Computed values

r2SCAN predicts that an O atom (bonded to 2 Ga and 1 Zn; 2.73 Å from the defect) at interstitial H (charge -1; as H on metal; nearest metals In at 1.9 Å, In at 1.9 Å, Ga at 2.8 Å, Ga at 2.8 Å and Zn at 3.2 Å) in InGaZnO4 in the amorphous state (remark: not checked against measurements; a learned potential made the glass; usually not the lowest form at this charge; includes a lasting rearrangement of the glass; without the cell's charged background, about 0.2 eV higher per unit of positive charge; with the core hole its sign may differ) has an initial-state O 1s core-level binding energy shift relative to the O average in the defect-free film of 0.06 eV and an initial-state chemical shift of the O 1s XPS binding energy from the same atom's defect-free value of -0.05 eV.

r2SCAN predicts that an O atom (bonded to 1 In and 3 Zn; 2.78 Å from the defect) at interstitial H (charge -1; as a hydroxyl; nearest metals Zn at 2.4 Å, Zn at 2.5 Å, In at 2.5 Å, In at 2.6 Å and In at 2.7 Å) in amorphous In-Zn oxide (In:Zn = 1:1) (remark: not checked against measurements; a learned potential made the glass; it may ionize in a larger cell; metals trap two of the electrons, and in HSE06 such forms are almost never as stable as charge +1; includes a lasting rearrangement of the glass; without the cell's charged background, about 0.2 eV higher per unit of positive charge; with the core hole its sign may differ) has an initial-state O 1s core-level binding energy shift relative to the O average in the defect-free film of 0.20 eV and an initial-state chemical shift of the O 1s XPS binding energy from the same atom's defect-free value of -0.13 eV.

r2SCAN predicts that an O atom (bonded to 1 In, 1 Ga and 1 Zn; 3.67 Å from the defect) at an O vacancy holding one H (charge +1; as H on metal; the missing O was bonded to 1 In, 1 Ga and 1 Zn; nearest metals Ga at 1.7 Å, Zn at 2.1 Å, In at 2.1 Å, In at 3.6 Å and In at 3.8 Å) in amorphous In-Ga-Zn-O (In:Ga:Zn = 2:1:1) (remark: not checked against measurements; a learned potential made the glass; without the cell's charged background, about 0.2 eV higher per unit of positive charge; with the core hole its sign may differ) has an initial-state O 1s core-level binding energy shift relative to the O average in the defect-free film of -0.17 eV and an initial-state chemical shift of the O 1s XPS binding energy from the same atom's defect-free value of 0.10 eV.

r2SCAN predicts that an O atom (bonded to 4 In; to 3 In without the defect; 2.91 Å from the defect) at interstitial H (charge -1; as a hydroxyl; nearest metals In at 2.2 Å, In at 2.4 Å, In at 2.5 Å, In at 3.0 Å and In at 3.4 Å) in In2O3 in the amorphous state (remark: not checked against measurements; a learned potential made the glass; it may ionize in a larger cell; metals trap two of the electrons, and in HSE06 such forms are almost never as stable as charge +1; without the cell's charged background, about 0.2 eV higher per unit of positive charge; with the core hole its sign may differ) has an initial-state O 1s core-level binding energy shift relative to the O average in the defect-free film of 0.77 eV and an initial-state chemical shift of the O 1s XPS binding energy from the same atom's defect-free value of -0.01 eV.